compound; method; unit-cell parameter a [Å]; unit-cell edge length c [Å]; crystal density [g/cm³]; nearest-neighbor distance averaged over all atoms [Å]; min. internuclear distance [Å]; experimental value
hcp cadmium; PBEsol; 2.993; 5.286; 9.103; 2.993; 2.993; a = 2.98, c = 5.62 Å (hexagonal), density = 8650 kg/m³, or 8.65 g/cm³ (hcp, 293 K)